Computed values

formula & method & remark & result \\
\hline
P$\bar{3}$m1 TiS$_2$(0001)/R$\bar{3}$m Bi$_2$Te$_3$(0001) & r2SCAN+rVV10 & - & work of interfacial separation 0.281 J/m2; minimum distance across the interface d$_{min}$ 3.40 Å; interface dipole barrier 0.726 eV \\
I4/mmm Mn$_2$Au(001)/Pa$\bar{3}$ MgSe$_2$(100) & r2SCAN+rVV10 & this method failed a lab check: work of separation & work of interfacial separation 2.50 J/m2 \\